band alignment in G0W0 (on r2SCAN's bands) predicts that a (0001)-oriented surface of Ba2PbB6O12 (R-3c, no. 167) has an ionisation energy by G0W0 at the most stable face of 6.58 eV and an electron affinity by G0W0 at the most stable face of -0.10 eV. band alignment in G0W0 (on r2SCAN's bands) predicts that the (11-20) surface of Mg4HgS5 (R3m) has an ionisation energy by G0W0 at the most stable face of 6.73 eV and an electron affinity by G0W0 of 4.00 eV. band alignment in G0W0 (on r2SCAN's bands) predicts that a (11-22)-oriented surface of LaZrSbO6 (P312, no. 149) (remark: about 0.5 eV more on a face of like energy) has an ionisation energy by G0W0 at the most stable face of 8.15 eV and an electron affinity by G0W0 of 2.38 eV. band alignment in G0W0 (on r2SCAN's bands) gives a (100)-oriented surface of sodium holmium hafnium oxide (NaHoHf2O6) (Imm2, no. 44) (remark: a learned potential puts a cut that couldn't be used 0.17 J/m² lower; the crystal distorts in a learned potential; 4f levels left out) an ionisation energy by G0W0 at the most stable face of 8.06 eV and an electron affinity by G0W0 at the most stable face of 1.35 eV.